Simulation summary

Compound & Symmetry & System & Method & Remark & Result \\
\hline
MoCl adsorbed on Mo(110) with an Cl precoverage of 7.1 nm⁻² & - & slab area 1.12 × 10⁻¹⁴ cm² per cell & r2SCAN+rVV10//rev-vdW-DF2 & the same calculation in rev-vdW-DF2 missed its lab check on clean surfaces & formation energy (against Mo(s), HCl(g) and H2(g)) 0.11 eV; change in adsorption energy from the clean surface (positive if weaker) 0.91 eV \\
monoclinic zirconia & P21/c & Cl_O–Mg_Zr complex, charge +3, at a 3-fold site of O, C1 symmetry, atom: the defect's Cl, with 2 O, 1 Mg and 3 Zr as neighbours & r²SCAN & - & on-site force constant (stiffest axis, with all other atoms held) 28.2 eV/Å²; on-site force constant (middle axis, with all other atoms held) 22.7 eV/Å²; on-site force constant (softest axis, with all other atoms held) 12.7 eV/Å² \\
gaseous Nb(CF3)Cl4 & - & - & PBE0-D3(BJ) & - & dipole moment 1.68 D; HOMO energy -8.92 eV; theoretical HOMO-LUMO gap 4.75 eV; zero-point energy 50.4 kJ/mol; standard entropy at 298 K 460 J/(mol K); harmonic wavenumber of the strongest infrared band 1167 cm-1 \\
Si & Fd-3m & cleavage through a sheet of Sb on Si sites in the (111) plane, 1.95 Sb per nm² or 1 per 4 primitive cells of the plane, neutral cell, cut between atomic planes 2.36 Å apart & r²SCAN & not checked against measurements; may depend on the slab's thickness; less certain, as the guest may lift the face's reconstruction & change in the relaxed work of separation per Sb atom (its segregation energy from the crystal to the new surface, negative if it embrittles) -1.97 eV; relative change in the relaxed work of separation (from the pure crystal's) -20.3 %; relaxed work of separation (both faces together) 2.41 J/m² \\
amorphous WO3, OH coverage 4.1 nm⁻² (native WOx model) & - & reaction Ru(cymene)(chd) → Ru(cymene)* + chd (Ru(cymene)(chd) = (1,3-cyclohexadiene)(p-cymene)ruthenium), 1.46 nm² of surface per supercell & HSE06-D3(BJ)//r2SCAN+rVV10 & r2SCAN+rVV10 missed its lab check on barriers; a lower path may exist; an electron probably moves on adsorption; from a constrained structure, not a true saddle; its electronic state is in doubt; one patch of a glass that a learned potential made; the adsorbed molecule is an ion & activation barrier (from the adsorbed state) 2.15 eV \\
amorphous In-Ga-Zn oxide (In:Ga:Zn = 10:1:1) & - & O vacancy (charge +1; the missing O was bonded to 4 In; nearest metals In at 2.2 Å, In at 2.3 Å, In at 2.4 Å and In at 2.7 Å) & HSE & not checked against measurements; a learned potential made the glass; it may ionize in a larger cell & energy relative to the mean of the two neighbouring charge states (positive if this form is never stable) 1.09 eV \\
the gas-phase reaction Ti(vinyl)(NMe2)3 → TiH(NMe2)3 + C2H2 & - & - & transition-state theory on CCSD(T)//PBE0-D3(BJ) & not checked against measurements & log10 of the high-pressure rate constant in s⁻¹ (200 °C) -9.4; log10 of the high-pressure rate constant in s⁻¹ (300 °C) -5.4; log10 of the high-pressure rate constant in s⁻¹ (400 °C) -2.6 \\
amorphous In-Ga mixed oxide with a molar In-to-Ga ratio of 1:1 & - & free of defects & HSE06 on r2SCAN geometries & such values missed their lab check, which had only other elements; a learned potential made the glass & mean size of the quadrupole coupling C_Q of ¹¹⁵In (mean over 4 quenched samples) 227 MHz; mean size of the quadrupole coupling C_Q of ¹¹⁵In (lowest of 4 quenched samples) 223 MHz; mean size of the quadrupole coupling C_Q of ¹¹⁵In (highest of 4 quenched samples) 230 MHz; scatter (1σ) of the mean size of the quadrupole coupling C_Q of ¹¹⁵In (over 4 quenched samples) 3 MHz \\
CH3C(CH3)O_ads → CH3CCH3_ads + O_ads on silicon-terminated TiSi2(111) with the C54 structure & - & - & rev-vdW-DF2 & not checked against measurements & reaction energy (each species adsorbed separately) -0.52 eV \\
the gas-phase dissociative electron attachment e⁻ + Mo(SiH3)F5 → MoF5 + SiH3⁻ & - & - & PBE0-D3(BJ)//ωB97X-D3(BJ) & not checked against measurements & thermochemical threshold energy at 0 K -0.42 eV \\
bare W(110) substrate & - & ordered monolayer of the phosphonic acid C6H7O3P (R-PO(OH)2 → RPO3H* + ½ H2, R = phenyl), 2-molecule cell, 4.72 molecules/nm² & optB88-vdW on rev-vdW-DF2 geometries & not checked against measurements & reaction energy per molecule (from the uncoated surface and the gas, negative if favourable) -3.43 eV \\
polar orthorhombic (Pca21) Hf0.5Zr0.5O2 with Y on 12.5% of the cation sites and Nb on 12.5% of the cation sites & - & stress-free, one quasi-random Hf12Zr12Y4Nb4O64 cell, uniform polarization reversal through the tetragonal structure & r2SCAN+rVV10 & - & mean travel of the anions relative to the cations 0.566 Å; effective charge of an anion over its travel -1.98 e \\
gas-phase dissociation Cu(NHMe) → Cu + NHMe & - & - & ωB97M-V//ωB97X-D3(BJ) & not checked against measurements & bond dissociation energy at 0 K 2.15 eV \\
amorphous InGaZnO4 quenched at 3 K/ps & - & Zn atom (neighbours O at 2.02, 2.04, 2.10 and 2.11 Å; H at 1.76 Å; nearest metal Zn at 2.77 Å; 1.76 Å from the defect) at interstitial H (charge -1; as H on metal; nearest metals Zn at 1.8 Å, In at 2.0 Å, Zn at 2.1 Å, Ga at 3.1 Å and Ga at 3.4 Å) & LAK ΔSCF on r2SCAN geometries & not checked against measurements; a learned potential made the glass; usually not the lowest form at this charge; includes a lasting rearrangement of the glass; without the cell's charged background, about 0.2 eV higher per unit of positive charge & core-level Zn 2p binding-energy shift (relative to its element's mean in the defect-free film) -0.05 eV \\
β-silicon nitride & - & Ta_i, charge 0, spin 1/2, about S6 symmetry, nucleus: Si with 4 N at 1.73 to 1.74 Å, 5.36 Å from the atom with the most spin, mean of 6 alike & r2SCAN on HSE06 geometries & - & net spin on the atom (in its Voronoi cell) 0.000 electrons \\
gas-phase dissociation MoCpH(CO)3 → MoCp(CO)3 + H & - & - & ωB97M-V//ωB97X-D3(BJ) & not checked against measurements & bond dissociation energy at 0 K 2.84 eV \\